Calculated properties

Pd5GaSb (P4/mmm) / DFT (r2SCAN) / Pd 4d electron count per atom (filled states): 9.3 / normalized first moment of the occupied Pd 4d projected density of states about E_F: -3.11 eV / Ga 4s electron count per atom (filled states): 1.2 / normalized first moment of the occupied Ga 4s projected density of states about E_F: -6.69 eV / Ga 4p electron count per atom (filled states): 2.0 / normalized first moment of the occupied Ga 4p projected density of states about E_F: -4.06 eV
Ag2TeS (P1) / r2SCAN+rVV10 / S 3p electron count per atom (filled states): 4.7 / band center ε_3p − E_VBM of occupied S states: -3.62 eV
Y4NiGa3 (Pmm2) / DFT (r2SCAN) / Y 4d electron count per atom (filled states): 2.0 / normalized first moment of the occupied Y 4d projected density of states about E_F: -1.62 eV / Ni 3d electron count per atom (filled states): 8.8 / normalized first moment of the occupied Ni 3d projected density of states about E_F: -1.81 eV / Ga 4s electron count per atom (filled states): 1.1 / normalized first moment of the occupied Ga 4s projected density of states about E_F: -6.34 eV
Rb2CuPdF6 (I4/mmm) / r2SCAN+U / Rb 4p electron count per atom (filled states): 6.0 / band center ε_4p − E_VBM of occupied Rb states: -8.90 eV / Cu 3d electron count per atom (filled states): 9.1 / band center ε_3d − E_VBM of occupied Cu states: -3.60 eV / Pd 4d electron count per atom (filled states): 8.3 / band center ε_4d − E_VBM of occupied Pd states: -1.95 eV
MoNi8Ir2 (P-1) / DFT (r2SCAN) / Mo 4d electron count per atom (filled states): 5.3 / normalized first moment of the occupied Mo 4d projected density of states about E_F: -3.59 eV / Ni 3d electron count per atom (filled states): 8.8 / normalized first moment of the occupied Ni 3d projected density of states about E_F: -2.18 eV / Ir 5d electron count per atom (filled states): 8.0 / normalized first moment of the occupied Ir 5d projected density of states about E_F: -3.82 eV
Ba2Rh3InSn4 (P-4m2) / DFT (r2SCAN) / Ba 5p electron count per atom (filled states): 6.0 / normalized first moment of the occupied Ba 5p projected density of states about E_F: -13.34 eV / Rh 4d electron count per atom (filled states): 8.6 / normalized first moment of the occupied Rh 4d projected density of states about E_F: -1.92 eV / In 5s electron count per atom (filled states): 1.1 / normalized first moment of the occupied In 5s projected density of states about E_F: -6.20 eV
La5IrIn (P4/mmm) / DFT (r2SCAN) / La 5d electron count per atom (filled states): 2.2 / normalized first moment of the occupied La 5d projected density of states about E_F: -1.50 eV / La 4f electron count per atom (filled states): 0.2 / normalized first moment of the occupied La 4f projected density of states about E_F: -1.32 eV / Ir 5d electron count per atom (filled states): 7.9 / normalized first moment of the occupied Ir 5d projected density of states about E_F: -2.79 eV
Ba2LaMoO6 (C2/m) / r2SCAN+U / Ba 5p electron count per atom (filled states): 5.9 / band center ε_5p − E_VBM of occupied Ba states: -12.36 eV / La 5d electron count per atom (filled states): 1.3 / band center ε_5d − E_VBM of occupied La states: -3.66 eV / La 4f electron count per atom (filled states): 0.3 / band center ε_4f − E_VBM of occupied La states: -2.73 eV
La12Pd5In (Immm) / DFT (r2SCAN) / La 5d electron count per atom (filled states): 2.1 / normalized first moment of the occupied La 5d projected density of states about E_F: -1.48 eV / La 4f electron count per atom (filled states): 0.1 / normalized first moment of the occupied La 4f projected density of states about E_F: -1.66 eV / Pd 4d electron count per atom (filled states): 9.2 / normalized first moment of the occupied Pd 4d projected density of states about E_F: -3.63 eV
Sc3Ru2Cu (Cmmm) / DFT (r2SCAN) / Sc 3d electron count per atom (filled states): 1.8 / normalized first moment of the occupied Sc 3d projected density of states about E_F: -2.03 eV / Ru 4d electron count per atom (filled states): 7.6 / normalized first moment of the occupied Ru 4d projected density of states about E_F: -1.98 eV / Cu 3d electron count per atom (filled states): 9.7 / normalized first moment of the occupied Cu 3d projected density of states about E_F: -3.42 eV
Li2Tl2NpTe4 (C2/m) / r2SCAN+rVV10 / Tl 6s electron count per atom (filled states): 1.9 / band center ε_6s − E_VBM of occupied Tl states: -4.43 eV / Tl 6p electron count per atom (filled states): 1.0 / Np 6d electron count per atom (filled states): 2.4 / Np 5f electron count per atom (filled states): 4.0 / band center ε_5f − E_VBM of occupied Np states: -0.83 eV
Sr2MnAs2 (Cmc21) / r2SCAN+rVV10 / Mn 3d electron count per atom (filled states): 5.4 / band center ε_3d − E_VBM of occupied Mn states: -2.82 eV / As 4s electron count per atom (filled states): 1.8 / band center ε_4s − E_VBM of occupied As states: -9.67 eV / As 4p electron count per atom (filled states): 4.8 / band center ε_4p − E_VBM of occupied As states: -1.50 eV
ZnIn2CrCl6 (Cm) / r2SCAN+U+rVV10 / Zn 3d electron count per atom (filled states): 10 / band center ε_3d − E_VBM of occupied Zn states: -7.09 eV / In 5s electron count per atom (filled states): 1.9 / band center ε_5s − E_VBM of occupied In states: -2.43 eV / In 5p electron count per atom (filled states): 0.8 / Cr 3d electron count per atom (filled states): 4.6
Ni8B2As (C2/m) / DFT (r2SCAN) / As 4p electron count per atom (filled states): 3.8 / normalized first moment of the occupied As 4p projected density of states about E_F: -5.41 eV
Y3Ir2PtSn3 (P-62m) / DFT (r2SCAN) / Y 4d electron count per atom (filled states): 2.1 / normalized first moment of the occupied Y 4d projected density of states about E_F: -2.63 eV / Ir 5d electron count per atom (filled states): 8.2 / normalized first moment of the occupied Ir 5d projected density of states about E_F: -2.38 eV / Pt 5d electron count per atom (filled states): 9.0 / normalized first moment of the occupied Pt 5d projected density of states about E_F: -3.90 eV
C16H11Cl2CuN3O2 (P-1) / r2SCAN+rVV10 / N 2p electron count per atom (filled states): 3.2 / band center ε_2p − E_VBM of occupied N states: -5.51 eV / H 1s electron count per atom (filled states): 0.7 / band center ε_1s − E_VBM of occupied H states: -5.74 eV / Cl 3p electron count per atom (filled states): 5.6 / band center ε_3p − E_VBM of occupied Cl states: -1.53 eV
Y2CuGa12 (P4/nbm) / DFT (r2SCAN) / Y 4d electron count per atom (filled states): 2.1 / normalized first moment of the occupied Y 4d projected density of states about E_F: -2.79 eV / Cu 3d electron count per atom (filled states): 9.7 / normalized first moment of the occupied Cu 3d projected density of states about E_F: -4.23 eV / Ga 4s electron count per atom (filled states): 1.0 / normalized first moment of the occupied Ga 4s projected density of states about E_F: -6.82 eV
LaFe5Ga7 (Imm2) / DFT (r2SCAN) / Ga 4s electron count per atom (filled states): 1.1 / normalized first moment of the occupied Ga 4s projected density of states about E_F: -6.73 eV / Ga 4p electron count per atom (filled states): 2.3 / normalized first moment of the occupied Ga 4p projected density of states about E_F: -3.87 eV
Ba2GeSi (Amm2) / DFT (r2SCAN) / Ba 5p electron count per atom (filled states): 6.0 / normalized first moment of the occupied Ba 5p projected density of states about E_F: -14.06 eV / Ge 4s electron count per atom (filled states): 1.6 / normalized first moment of the occupied Ge 4s projected density of states about E_F: -8.08 eV / Ge 4p electron count per atom (filled states): 3.6 / normalized first moment of the occupied Ge 4p projected density of states about E_F: -2.05 eV
C26H24N2O6 (P-1) / r2SCAN+rVV10 / C 2p electron count per atom (filled states): 2.7 / band center ε_2p − E_VBM of occupied C states: -5.59 eV / H 1s electron count per atom (filled states): 0.6 / band center ε_1s − E_VBM of occupied H states: -6.52 eV / O 2p electron count per atom (filled states): 4.5 / band center ε_2p − E_VBM of occupied O states: -4.53 eV
La2Ir2Al (Cmce) / DFT (r2SCAN) / La 5d electron count per atom (filled states): 2.2 / normalized first moment of the occupied La 5d projected density of states about E_F: -2.59 eV / La 4f electron count per atom (filled states): 0.2 / normalized first moment of the occupied La 4f projected density of states about E_F: -2.08 eV / Ir 5d electron count per atom (filled states): 8.1 / normalized first moment of the occupied Ir 5d projected density of states about E_F: -2.68 eV
CaLa3Mn4O12 (Pm) / r2SCAN+U / La 5d electron count per atom (filled states): 1.1 / normalized first moment of the occupied La 5d projected density of states about E_F: -4.34 eV / La 4f electron count per atom (filled states): 0.2 / normalized first moment of the occupied La 4f projected density of states about E_F: -3.38 eV / Mn 3d electron count per atom (filled states): 4.9 / normalized first moment of the occupied Mn 3d projected density of states about E_F: -4.52 eV
Ni2GeSe4 (Pnma) / DFT (r2SCAN) / Ni 3d electron count per atom (filled states): 8.5 / band center ε_3d − E_VBM of occupied Ni states: -2.40 eV / Ge 4s electron count per atom (filled states): 1.3 / band center ε_4s − E_VBM of occupied Ge states: -9.94 eV / Ge 4p electron count per atom (filled states): 2.2 / Se 4p electron count per atom (filled states): 4.6
SrPd2SiAs (I4mm) / DFT (r2SCAN) / Pd 4d electron count per atom (filled states): 9.4 / normalized first moment of the occupied Pd 4d projected density of states about E_F: -3.40 eV / Si 3p electron count per atom (filled states): 2.9 / normalized first moment of the occupied Si 3p projected density of states about E_F: -3.51 eV / As 4s electron count per atom (filled states): 1.6 / normalized first moment of the occupied As 4s projected density of states about E_F: -11.37 eV